bare α-Al2O3 (0001) substrate, Nb atom (bonded to 5 Cl, and to 3 O of the surface) of intact adsorbed NbCl5, 0.73 nm⁻² coverage by r2SCAN on r2SCAN+rVV10 geometries (remark: at best metastable, as a reacted form is lower) → Bader effective charge of niobium in the ground state 2.50 e
Ti2AlC (space group No. 194), Nb incorporated on the Ti sublattice (Nb_Ti) by DFT-r2SCAN → Nb Bader charge 1.08 e, Nb magnetic moment 0 Bohr magnetons, relaxation volume 1.6 Å3, closest Nb-C contact 2.15 Å